{"compound": "first intermediate in the aqueous oxidation of the Si-Si bond of SiH(OH)2-SiH3 (a cluster model of silicon) by peracetic acid with HF", "system": "3 further explicit waters, etchant at 1 mol/L, its parts already together, multistep oxidation; at this point: adduct", "method": "B3LYP-D4/C-PCM", "Si-Si distance (bond to the leaving group) [Å]": 2.374}
{"compound": "substitutional Mn (Si site) at the (111) twin boundary of NiSi in the MnP structure", "system": "solute coverage of 0.88 nm⁻²", "method": "r2SCAN + Landauer transport", "remark": "this method missed its lab check on pure metals' clean boundaries; the solute hardly binds there; the solute's site lies off the boundary plane; what a magnetic solute adds depends strongly on the functional; may not be converged", "specific resistance of one spin channel alone (spin up) [fΩ m²]": 3.18, "specific resistance of one spin channel alone (spin down) [fΩ m²]": 3.17}
{"compound": "reaction NiCl2(g) + SiH(CH3)3(g) → Ni(s) + SiCl(CH3)3(g) + HCl(g)", "method": "ωB97M-V with measured sublimation enthalpies", "remark": "this method missed its lab check", "reaction enthalpy at 298 K [eV]": -2.31}
{"compound": "reaction Pt(CH2CHCH2)2* → Pt(CH2CHCH2)(CH2CHCH)* + H* on Si-terminated PtSi(011) (axes b < a < c) precovered with 3.8 CH2CHCH2 per nm²", "system": "periodic surface cell of 1.58 square nanometres", "method": "optB88-vdW//rev-vdW-DF2", "remark": "the same calculation in rev-vdW-DF2 missed its lab check on clean surfaces' barriers; the layer rearranges into a higher form than its reference, and a lower one may exist", "activation barrier from the adsorbed reactant [eV]": 1.75, "energy of the transition state less that on the clean surface, both relative to the gas [eV]": 1.87}
{"compound": "indium zinc oxide (amorphous, 2 In per 1 Zn)", "system": "O atom (bonded to 3 In and 1 Zn; 2.69 Å from the defect) at an O vacancy with one H 2.8 Å away (charge -1; as H on metal; the missing O was bonded to 3 In; the metals nearest to the vacant site are In at 1.4 Å, Zn at 2.0 Å, Zn at 2.4 Å, In at 2.5 Å and Zn at 3.2 Å)", "method": "DFT (r2SCAN)", "remark": "such values missed their lab check; a learned potential made the glass; the structure isn't a minimum in HSE06; it may ionize in a larger cell; metals trap two of the electrons, and in HSE06 such forms are almost never as stable as charge +1; the sign means little, as η is near 1", "quadrupole coupling C_Q of ¹⁷O [MHz]": -2.98, "field-gradient asymmetry η": 0.98}
{"compound": "monoclinic HfO2", "space_group": "P21/c", "system": "S on O's site next to W on Hf's site, charge 0, spin 1, on the O site with 3 Hf at a mean 2.08 Å, about C1 symmetry, nucleus: Hf with 6 O at 2.03 to 2.25 Å and 1 S at 2.53 Å, 3.49 Å from the atom with the most spin", "method": "DD-PBE0 on HSE06 geometries", "remark": "hardly checked against measurements for such a metal; the isotropic part lacks core polarization", "isotropic ¹⁷⁷Hf hyperfine coupling a [MHz]": 15.7, "axial ¹⁷⁷Hf hyperfine coupling b (A∥ = a + 2b) [MHz]": 0.67}
{"compound": "β-Si3N4(0001) (NH2: 6.0 nm⁻², NH: 6.0 nm⁻²)", "system": "band of the antisymmetric N-H stretch of NH2 bonded to Hf (the higher in wavenumber of 2 such; one mode per cell) at the reacting site after the step N-H* + N-Hf(NH2)3* → (N)2Hf(NH2)2* + NH3 (earlier: HfCl4 binds at N-H and loses Cl as HCl, then NH3 replaces the grafted group's Cl with NH2, releasing HCl (three times)), slab model with a cell area of 1.5 nm²", "method": "DFT (PBEsol)", "remark": "not checked against measurements; the product may have lower forms; rough, from few k-points", "infrared intensity (per cell, summed over both in-plane directions) [km/mol]": 0.1}
{"compound": "beta-gallium sesquioxide", "space_group": "C2/m", "system": "Be_Ga–Ti_Ga center, charge +1, spin 1/2, on the Ga site with 4 O at a mean 1.84 Å and the Ga site with 6 O at a mean 2.00 Å, about Cs symmetry, nucleus: Ga with 4 O at 1.82 to 1.86 Å, 3.24 Å from the atom with the most spin", "method": "hybrid DFT (HSE06)", "quadrupole coupling eQVzz/h of ⁶⁹Ga [MHz]": -16.4, "field-gradient asymmetry η": 0.55, "net spin on the atom (in its Voronoi cell) [electrons]": -0.001}
{"compound": "Cl substituting for N at the Σ5 (210)[001] symmetric tilt grain boundary in rock-salt TiN", "system": "solute coverage of one atom per 0.80 nm²", "method": "RPBE", "remark": "not checked against measurements; the solute relaxes over 1 Å off that site", "segregation energy from a substitutional site in bulk TiN (negative if bound) (most stable site) [eV]": -2.39}
{"compound": "gallium zinc oxide (amorphous, 2 Ga per 1 Zn)", "system": "Ga atom (neighbours O at 1.81, 1.84, 1.84 and 1.89 Å; nearest metal Zn at 2.87 Å; 3.58 Å from the defect) at interstitial H (charge +1; as a hydroxyl; nearest metals Zn at 2.4 Å, Ga at 2.4 Å, Ga at 2.6 Å, Zn at 2.6 Å and Ga at 2.8 Å)", "method": "DFT (r2SCAN)", "remark": "such values missed their lab check; a learned potential made the glass; includes a lasting rearrangement of the glass", "quadrupole coupling C_Q of ⁷¹Ga [MHz]": 18.5, "field-gradient asymmetry η": 0.12}
{"compound": "conversion of adsorbed CH3OH to adsorbed CH3O plus adsorbed hydrogen on Ru(0001) covered beforehand by 1.3 DMPD per nm²", "system": "1.59 nm² cell, dmpd: 2,4-dimethylpentadienyl", "method": "optB88-vdW//rev-vdW-DF2", "remark": "the same calculation in rev-vdW-DF2 missed its lab check on clean surfaces' barriers", "activation barrier from the adsorbed reactant [eV]": 0.50, "reverse activation barrier from the separately adsorbed products [eV]": 1.08}
{"compound": "diamond(001) (2×1), H-covered apart from the site", "system": "reaction C2H4(g) → C2H4* (addition to dangling bonds; one C atom bonds to each site) at the two atoms of one dimer (bare C and bare C), 1.01 nm² simulation cell", "method": "RPBE//r2SCAN+rVV10", "remark": "r2SCAN+rVV10 missed its lab check on barriers", "activation barrier (from the adsorbed state) [eV]": 2.11, "transition-state energy (relative to the separated reactants) [eV]": 2.21, "reverse barrier [eV]": 4.36, "overall barrier (largest rise from any state to a later one) [eV]": 2.21}
{"compound": "4H-SiC", "space_group": "P63mc", "system": "P on C's site next to Ti on Si's site, in its lowest form at each charge", "method": "hybrid DFT (HSE06)", "remark": "not checked against measurements", "lowest principal value of the elastic dipole (positive if it expands the crystal) (charge 0) [eV]": 13.6, "middle principal value of the elastic dipole (positive if it expands the crystal) (charge 0) [eV]": 28.6, "highest principal value of the elastic dipole (positive if it expands the crystal) (charge 0) [eV]": 30.5}
{"compound": "amorphous In-Ga-Zn oxide (In:Ga:Zn = 5:1:6)", "system": "H atom (neighbours In at 1.77 Å (which has 5 O), In at 1.90 Å (5 O); nearest O at 2.20 and 2.55 Å) at interstitial H (charge -1; as H on metal; nearest metals In at 1.8 Å, In at 1.9 Å, In at 2.8 Å, Ga at 3.1 Å and In at 3.5 Å)", "method": "LAK on r2SCAN geometries", "remark": "such values missed their lab check, which had only other elements; a learned potential made the glass; usually not the lowest form at this charge; includes a lasting rearrangement of the glass", "quadrupole coupling C_Q of ²H [MHz]": 0.068, "field-gradient asymmetry η": 0.31}
{"compound": "wurtzite ZnO doped with 25% Ca on the cation sites", "system": "(0001)-oriented film at 0% epitaxial strain, biaxial, one Zn36Ca12O48 special quasirandom structure, uniform switching through the hexagonal layered (h-BN-type) phase", "method": "DFT (PBEsol)", "remark": "not checked against measurements", "switching barrier [meV per formula unit]": 165.7, "energy of the reversed state relative to the start, with the dopants left in place [meV per formula unit]": 5.0, "spontaneous polarization (half the charge switched along c) [μC/cm²]": 72.2}
{"compound": "bixbyite diindium trioxide", "system": "N_O–v_In center, In site surrounded by 6 O atoms averaging 2.19 Å away, m_tot(q = +3) = 1 μB, m_tot(q = +2) = 0 μB", "method": "DFT (r2SCAN)", "remark": "it has rearranged away from the named sites; one charge is never the lowest (negative U); the same atoms are lower as another defect; one charge would lose its carrier to a band; from an extrapolated curve; such values missed their lab check", "relaxation energy (charge +3, from the geometry of charge +2) [eV]": 0.48, "Huang Rhys factor (charge +3, from the geometry of charge +2)": 15}
{"compound": "In-Ga-Zn oxide (amorphous, 4:1:1 metal atomic ratio)", "system": "O atom (bonded to 2 In and 1 Zn; 3.61 Å from the defect) at interstitial H (charge +1; as a hydroxyl; nearest metals In at 2.5 Å, In at 2.5 Å, In at 2.8 Å, In at 3.0 Å and In at 3.3 Å)", "method": "LAK on r2SCAN geometries", "remark": "such values missed their lab check; a learned potential made the glass", "quadrupole coupling C_Q of ¹⁷O [MHz]": 4.07}
{"compound": "the aqueous cleavage of the Si-O bond of SiF3-OGa(OH)2(H2O) (a cluster model of a silicate of Ga) by F⁻", "system": "3 further explicit waters, etchant at 1 mol/L, associative path", "method": "PBE0-D3(BJ)/SMD//B3LYP-D4", "remark": "this method missed its lab check; the metal has fewer neighbors than in many solids, so may react far more easily than its film; the metal may hold too few waters; forms with a further bridge, which can be much lower, were left out", "Gibbs energy barrier at 25 °C (largest rise from the reactants or any minimum reached first) [kJ/mol]": 28.9, "log10 of the Eyring rate per bond in s⁻¹ (25 °C, 1 mol/L of etchant)": 7.7}
{"compound": "Co/Si-terminated CoSi(100) with one Si atom 0.6 Å below the surface replaced by Rh", "method": "r2SCAN+rVV10 on rescaled rev-vdW-DF2 geometries", "remark": "the same calculation in rev-vdW-DF2 missed its lab check on pure metals; the slab may have a lower magnetic state; the clean slab may be magnetic", "substitution energy (Rh taken from solid Rh, Si returned to solid Si) [eV]": 1.86}
{"compound": "W(110) (clean surface)", "system": "Pt atom (bonded to 4 C, and to 4 W of the surface) of intact adsorbed Pt(MeCp)Me3, θ = 0.88 nm⁻²", "method": "PBEsol ΔSCF on r2SCAN+rVV10 geometries", "remark": "its lab check passed, but had no case like this; partly dissociated, with a bond stretched by over 18%; its calibration, in a metal, may not carry over; at best metastable, as a reacted form is lower; less sure for a transition metal in a compound", "core-level Pt 4f7/2 binding energy (from the Fermi level, calibrated to one measured line) [eV]": 72.79}
{"compound": "aluminium", "space_group": "Fm-3m", "system": "randomly distributed F_Al substitutional defects, c = 12.0/100 per lattice site", "method": "DFT (PBEsol)", "remark": "the lattice partly rebuilt itself on relaxing", "root-mean-square displacement of the atoms from their lattice sites [Å]": 0.58, "largest principal strain against the perfect crystal at equal volume (in any cell, uncertain by up to 2 points) [%]": 1.0}
{"compound": "indium gallium zinc oxide", "space_group": "P2/m", "system": "Sn_Ga–v_Ga center, cation-ordered cell, M = 1 μB at charge +1, M = 2 μB at charge 0, metastable structure in charge state +1", "method": "HISS", "remark": "may be a broken-symmetry spin state; one charge is never the lowest (negative U); the spin is unsure; the carrier's state changes on the way, so the curve is extrapolated; from an extrapolated curve; such barriers missed their lab check, and real ones can be far lower", "classical capture barrier from the configuration-coordinate curves (electron capture at charge +1) [eV]": 0.44}
{"compound": "the reaction NH2* + O* → NH* + OH* on Al-terminated NiAl(100)", "method": "harmonic transition-state theory on r2SCAN+rVV10//rev-vdW-DF2", "remark": "the same calculation in rev-vdW-DF2 missed its lab check on barriers", "log10 of the forward rate constant in s⁻¹ (200 °C, per site at unit coverages)": -0.8, "log10 of the forward rate constant in s⁻¹ (300 °C, per site at unit coverages)": 1.6, "log10 of the forward rate constant in s⁻¹ (400 °C, per site at unit coverages)": 3.3, "log10 of the backward rate constant in s⁻¹ (300 °C, per site at unit coverages)": 8.5}
{"compound": "nickel at the Σ13 (510)[001] symmetric tilt boundary of body-centered cubic Mo", "system": "most energetically favourable interstice, solute density of one atom per 0.76 nm²", "method": "DFT (r2SCAN)", "remark": "this method missed its lab check", "segregation energy from a substitutional site in bulk Mo (negative if bound) [eV]": -1.63}
{"compound": "reaction RuF5* → RuF4* + F* on Al-terminated RuAl(100) precovered with 4.7 C2H5 per nm²", "system": "periodic surface cell of 1.07 square nanometres", "method": "rev-vdW-DF2", "remark": "this method missed its lab check on clean surfaces' barriers; the layer rearranges into a higher form than its reference, and a lower one may exist; it may split as it lands", "activation barrier from the adsorbed reactant [eV]": 0.85}
{"compound": "Si(111), with one Br on each top Si atom", "system": "etch step F(g) → F (on the site's own Si), with none of the surface's bonds parted (the first reaction of F• near the Si-Si back bond of (*Si)3SiBr), 1.15 nm² cell", "method": "r2SCAN+rVV10", "remark": "its electronic state is in doubt; the etchant has already bound at the start; the saddle may be that of another motion", "Si-F distance at the transition state (a bond that the reaction forms) [Å]": 2.03, "lower bound on the transition state's imaginary frequency [cm-1]": 220}
{"compound": "HfAl2O5 (amorphous)", "system": "one Ar atom, at one cell's bottleneck, in a ring of 4 Al, 1 Hf and 5 O atoms, centred 1.84 Å from the nearest atom of the undisturbed glass, closest contact Ar to O 2.38 Å", "method": "PBE0-D3(BJ) on r2SCAN+rVV10 geometries", "remark": "not checked against measurements; a learned potential made the glass", "barrier to permeation (highest point of the easiest path through the glass, relative to the free gas) [eV]": 4.63}
{"compound": "3C polytype of SiC (F-43m) in which beryllium substitutes for 1.56% of the silicon atoms (7.6×10²⁰ dopants per cm³)", "system": "ordered doping, neutral 3m-symmetry centers, lattice parameters constrained to undoped r2SCAN values, excluding spin-orbit coupling", "method": "LAK on r2SCAN geometries", "remark": "not checked against measurements; another form is close in energy, and other methods may prefer it", "shift on doping of the lowest level into which the conduction band edge splits (minority spin) [eV]": 0.043, "spectral weight of the lowest level into which the conduction band edge splits (minority spin) [%]": 33, "shift on doping of the second-lowest level into which the conduction band edge splits (minority spin) [eV]": 0.084, "spectral weight of the second-lowest level into which the conduction band edge splits (minority spin) [%]": 66}
{"compound": "the reaction HCl* → Cl* + H* on Al/Rh-terminated RhAl(110) precovered with 8.9 O per nm²", "system": "1.01 nm² cell", "method": "harmonic transition-state theory on rev-vdW-DF2", "remark": "this method missed its lab check on clean surfaces' barriers; the surface itself rearranges; the saddle has no imaginary mode on a rigid slab; may include a further rebuilding of the surface", "log10 of the backward rate constant in s⁻¹ (300 °C, per site at unit coverages)": 2.2}
{"compound": "first transition state in the aqueous cleavage of the Si-O bond of Si(OH)3-OH by acid hydrolysis with H3O⁺", "system": "1 further explicit water, etchant at 1 mol/L, associative path; at this point: Si-O forms and H transfer", "method": "ωB97M-V/SMD//B3LYP-D4", "Si-O Wiberg bond order (bond to the leaving group)": 0.50, "intrinsic atomic orbital charge on the central Si [e]": 1.93, "intrinsic atomic orbital charge on the leaving O [e]": -0.71, "Si-O Wiberg bond order (forming bond)": 0.23}
{"compound": "Q³ α-cristobalite SiO2(101) surface (4.9 SiOH nm⁻²)", "system": "band of the bend of OH bonded to Si (the higher in wavenumber of 2 such; one mode per cell) at the reacting site after the step Hf-O-H* + InMe3 → Hf-O-InMe2* + CH4 (earlier: HfCl4 binds at O-H and loses Cl as HCl, then H2O replaces the grafted group's Cl with OH, releasing HCl (three times)), slab model with a cell area of 1.6 nm²", "method": "r2SCAN+rVV10", "remark": "the product may have lower forms", "share of the named motion in the band [%]": 68}
{"compound": "indium zinc oxide (amorphous, 1 In per 2 Zn)", "system": "O atom (bonded to 2 In and 2 Zn; 3.63 Å from the defect) at an O vacancy (charge +2; the missing O was bonded to 1 In and 3 Zn; nearest metals Zn at 1.9 Å, Zn at 2.3 Å, In at 2.3 Å, Zn at 2.6 Å and Zn at 2.9 Å)", "method": "DFT (r2SCAN)", "remark": "not checked against measurements; a learned potential made the glass; without the cell's charged background, about 0.2 eV higher per unit of positive charge; with the core hole its sign may differ", "initial-state O 1s binding-energy shift (relative to its element's mean in the defect-free film) [eV]": 0.37, "initial-state O 1s binding-energy shift (relative to the same atom without the defect) [eV]": 0.13}